DFT results

When a ZrSi2O6(001) slab (C2/c) (d_slab = 5.1 Å) is calculated with PBEsol, the valence band maximum below the vacuum level is 7.12 eV.

We ran HSE06 on a LaY4Se5(11-20) slab (R-3m) (d_slab = 6.1 Å) and found that its theoretical band-gap energy is 0.00 eV.

We ran SevenNet-0 (machine-learned potential) on BaCaY4O8 (F-43m) and found that its formation energy from the elements is -3.32 eV/atom.

We ran HISS on Ag8PdZnAl2 (I4mm) (large pair separation) and found that its N(E) within ~0.4 eV of E_F is 0.243 states/eV per atom.

We ran r²SCAN on a TaCrGaC(11-20) slab (P-3m1) (d_slab = 7.5 Å) (remark: doubtful) and found that its theoretical band-gap energy is 0.00 eV.

When Ta4AlC3 MAX phase is calculated with HSE12s, the N(E) within ~0.4 eV of E_F is 0.276 states/eV per atom.

We ran HSE06+D3 on a two-dimensional structure of AlPSiS (P3m1) (1 monolayer) and found that its electron band mass is 0.79 m0.

We ran PBEsol on Ba2Pt6BSb (R-3m) (remark: doubtful: it relaxed to a cell whose proportions differ from the given one's by over 8%) and found that its N(E) within ~0.4 eV of E_F is 0.407 states/eV per atom.

When Hf12Te3S (P1) is calculated with r²SCAN, the average volume per atom is 21.2 Å^3/atom.

When the (010) surface of Tl2Cu2ZrS4 (C2/m) (5.6 Å film) is calculated with LDA (remark: doubtful: it includes the strain energy of another functional's geometry), the specific surface energy is 0.67 J/m².

When the (11-20) surface of Ga3Al2PSb4 (R3m) (6.4 Å film) is calculated with PBEsol, the N(E) within ~0.2 eV of E_F is 0.107 states/eV per atom.

When a (10-10) film of Sr5Mg (about 12 Å thick ({11-20} on the underlying hexagonal axes), with Ba for the outermost Sr) is calculated with HSEsol, the theoretical band-gap energy is 0.00 eV.